First-principles data

With GGA-PBEsol, we obtain for the (101) surface of BaYCo4P4 (P4/mmm) (7.0 Å film) a surface energy of 1.40 J/m². With DFT-LDA, we obtain for the KBiTe2(10-10) surface (R-3m) (7.8 Å film) (remark: doubtful: it includes the strain energy of another functional's geometry) a surface energy of 0.47 J/m². With HSE12, we obtain for the (10-10) surface of Sc3RhGa3Si2 (P-62m) (11.3 Å film) (remark: doubtful: it includes the strain energy of another functional's geometry) a surface energy of 1.45 J/m². Calculations on the NaO2Cl(1 1 0) surface (C2/c) (12.9 Å film) with GGA-PBEsol yield a surface energy of 0.13 J/m². Calculations on the (10-11) surface of CaPt6B2 (P6/mmm) (7.2 Å film) with HSE06 hybrid DFT (remark: doubtful: it includes the strain energy of another functional's geometry) yield a surface energy of 1.74 J/m². With r2SCAN+SOC, we obtain for the Pt8PdAl2(0 0 1) surface (C2/m) (11.9 Å film) a surface energy of 1.95 J/m². Calculations on the (0001) surface of MgAg4Al2 (R-3m) (6.9 Å film) with r2SCAN+rVV10 (remark: doubtful: it includes the strain energy of another functional's geometry) yield a surface energy of 0.98 J/m². Calculations on the Mn2Fe2Co(0001) surface (R-3m) (9.9 Å film) with r2SCAN meta-GGA yield a surface energy of 2.88 J/m².